Calculated properties

Compound	System	Functional	Remark	Average rate of phonon scattering by defects at 1.5 THz from bond-stiffness changes alone [ns⁻¹]	Average rate of phonon scattering by defects at 2 THz from bond-stiffness changes alone [ns⁻¹]	Average rate of phonon scattering by defects at 3 THz from bond-stiffness changes alone [ns⁻¹]	Average rate of phonon scattering by defects at 4 THz from bond-stiffness changes alone [ns⁻¹]
ZnO	N at an interstitial site, charge state +1, 2 unpaired electrons, free-carrier scattering neglected, defect concentration 1 × 10²⁰ cm⁻³	r²SCAN + T-matrix and Boltzmann transport	this method missed its lab check on dopants that give free carriers; the defect's scattering is probably a little low; leaves out scattering by the defect's spin or reorientation; rough, as an atom is too loosely held to be harmonic	1.6	8.6	53	51